DFT results

## solid Fe(C7H16N3)2(tmeda) (C7H16N3 has SMILES CC(C)[N-]N=NC(C)(C)C), molecular crystal, space group C2/c, 2 formula units per primitive cell
rev-vdW-DF2 results
remark: this method missed its lab check on differences between like compounds; this functional's sublimation energies depend on the pseudopotentials
energy change upon gas-phase geometry optimization of a molecule extracted from the crystal: -4.2 kJ/mol